HSE06 gives interstitial O near the a-ZrO2/a-Al2O3 interface (in a-ZrO2, 4.4 Å from interface 2, nearest neighbours 2 O + 1 Zr (q = +2) and 3 Zr (q = -2)) (remark: one site in one model; the glass itself may hold the carrier; this method missed its lab check; includes rebonding) an optical (vertical) transition level ε_opt(+2→+1) with respect to the valence band maximum of amorphous ZrO2 of 4.65 eV, a reorganization energy in the final charge state, q = +2 → +1 of 4.24 eV and a mass-weighted structural difference between the equilibrium geometries in charge states +2 and +1 of 7.9 amu^½ Å.